monoclinic ZrO2 (P21/c), Mg on Zr's site next to Si on Zr's site, charge -1, spin 1/2, about C1 symmetry, nucleus: Zr with 7 O at 2.04 to 2.30 Å, 2.15 Å from the atom with the most spin / PBEsol on HSE06 geometries (remark: this charge is never the stable one) / ⁹¹Zr nuclear quadrupole coupling constant (NQCC): -17.0 MHz / site spin magnetisation (Voronoi-cell integration): -0.009 electrons